| crystal | symmetry | system | theory | remark | result |
|---|---|---|---|---|---|
| MgCd4S3Se2 | R3m | (11-20) surface, 6.3 Å film | HISS | - | CBM depth below vacuum 3.56 eV |
| RuCu3Al8 | Pm-3m | Fe substituting for Al, 1 in 32 | MACE-MPA-0 (machine-learned potential) | - | substitution energy E_sub 1.46 eV |
| Ca5Ir3O12 | No. 189 | manganese incorporated on the iridium sublattice, 1 in 6 | TM | doubtful: the cells may be in different spin or electronic states, so their differences needn't come from the stated change | average DOS within approximately ±0.4 eV of the Fermi level 0.301 states/eV per atom |
| Ba2NiCu | R3m | (11-20) surface, 8.6 Å film | DFT-PBEsol | - | average DOS within approximately ±0.2 eV of the Fermi level 0.886 states/eV per atom |
| YCuS2 | No. 19 | antimony incorporated on the sulfur sublattice (site 1 of 2), 1 in 16 | DFT-HSE06 | doubtful | total spin magnetic moment of the cell 0.000 μB; largest on-site spin moment 0.000 μB |
| Ir3Co | No. 187 | (11-20)-oriented surface, 8.1 Å film | DFT-PBEsol | - | surface energy 3.27 J/m2 |
| Pt3PdSe8 | - | 2D slab | DFT-PBEsol | - | CBM depth below vacuum 4.70 eV |
| PdNiCuIn2 | No. 156 | (11-20)-oriented surface, 8.6 Å film | DFT-r2SCAN | doubtful | average DOS within approximately ±0.2 eV of the Fermi level 0.548 states/eV per atom |